Simulation summary

formula; symmetry; theory; result
monoclinic ScAuS2; C2/m; HSE06 hybrid DFT; "calculated lowest direct bandgap 2.05 eV; calculated band gap in the presence of spin-orbit coupling 1.77 eV; calculated smallest same-k valence-to-conduction gap with SOC 1.99 eV"
rhombohedral PdCo2V; R-3m; r2SCAN meta-GGA; "ρ × λ (worst axis) 21.4 ×10⁻¹⁶ Ω m²; transport spin polarisation -4 %"